A neutral missing O atom in NbTi2O6 (space group P4_2/mnm) (under oxygen-rich conditions) was studied in DFT-r2SCAN, where its defect formation energy equals 5.9 eV. A neutral missing N atom in Zr5Sc3N8 (space group R-3m) (under nitrogen-rich conditions) was studied in DFT-r2SCAN, where its defect formation energy equals 4.0 eV. Within r²SCAN+rVV10, a neutral S vacancy in PtSnS (space group P213) (S-rich) is found to have a defect formation energy of 3.1 eV. Within r²SCAN+rVV10, a neutral Hf vacancy in HfGeSe3 (space group Pnma) (Hf-rich) is found to have a defect formation energy of 6.6 eV. A neutral missing Te atom in SnSb2Te4 (space group R-3m) (under tellurium-rich conditions) was studied in r²SCAN+rVV10, where its defect formation energy equals 1.7 eV. Within r²SCAN+U, a neutral missing O atom in CdFe2O9P2 (space group Pnma) (under oxygen-rich conditions) is found to have a defect formation energy of 3.0 eV. A neutral N vacancy in CsMoN2 (space group Pbcm) (N-rich) was studied in DFT-r2SCAN, where its defect formation energy equals 2.7 eV. A neutral missing Y atom in Sn2RhY (space group Cmcm) (under yttrium-rich conditions) was studied in DFT-r2SCAN, where its defect formation energy equals 2.4 eV.